{"formula": "TiN on 6H-SiC(0001)", "xc": "r2SCAN meta-GGA", "γ_int [J/m2]": 1.08}
{"formula": "ZrN/AlGaN2 (0001) metal-semiconductor junction", "xc": "r2SCAN meta-GGA", "γ_int [J/m2]": 0.77}